{"compound": "IrNi3B2", "space_group": "C2/m", "system": "(100) surface, 11.3 Å film", "method": "r2SCAN", "density of states within about 0.2 eV of the Fermi level [states/eV per atom]": 0.485}